cubic double perovskite Ba2YNbO6 (311) by r²SCAN -> E_surf 1.34 J m-2
ZnSnF6 (R-3, #148) by r²SCAN+U, scaled to measurement -> r²SCAN+U emission energy E_em of Mn²⁺ 2.20 eV